DFT results

- amorphous InGaZnO4 quenched at 3 K/ps, 24 In atoms, undefected host, quenched structure no. 5: DFT-r2SCAN (remark: not checked against measurements; a learned potential made the glass) SD over atoms of the In 1s chemical shift (initial state) 0.31 eV, lowest In 1s core-electron binding energy (CEBE) shift from the site average in the initial-state picture -0.67 eV, maximum ΔE_B(In 1s) (initial-state, relative to the atoms' mean) 0.79 eV
- amorphous In-Ga-Zn oxide (In:Ga:Zn = 1:3:2), 12 In atoms, defect-free, quenched sample 2: DFT-r2SCAN (remark: not checked against measurements; a learned potential made the glass) SD over atoms of the In 1s chemical shift (initial state) 0.26 eV, lowest In 1s core-electron binding energy (CEBE) shift from the site average in the initial-state picture -0.45 eV, maximum ΔE_B(In 1s) (initial-state, relative to the atoms' mean) 0.34 eV
- amorphous In-Ga-Zn-O (In:Ga:Zn = 3:1:1), 42 In atoms, undefected host, quenched structure no. 1: DFT-r2SCAN (remark: not checked against measurements; a learned potential made the glass) SD over atoms of the In 1s chemical shift (initial state) 0.26 eV, lowest In 1s core-electron binding energy (CEBE) shift from the site average in the initial-state picture -0.55 eV, maximum ΔE_B(In 1s) (initial-state, relative to the atoms' mean) 0.60 eV
- amorphous In-Ga-Zn-O (In:Ga:Zn = 2:1:1), 36 In atoms, undefected host, quenched structure no. 4: DFT-r2SCAN (remark: not checked against measurements; a learned potential made the glass) SD over atoms of the In 1s chemical shift (initial state) 0.32 eV, lowest In 1s core-electron binding energy (CEBE) shift from the site average in the initial-state picture -0.87 eV, maximum ΔE_B(In 1s) (initial-state, relative to the atoms' mean) 0.64 eV
- amorphous In2O3 (a-In2O3), 72 In atoms, undefected host, quenched structure no. 3: DFT-r2SCAN (remark: not checked against measurements; a learned potential made the glass) SD over atoms of the In 1s chemical shift (initial state) 0.24 eV, lowest In 1s core-electron binding energy (CEBE) shift from the site average in the initial-state picture -0.59 eV, maximum ΔE_B(In 1s) (initial-state, relative to the atoms' mean) 0.57 eV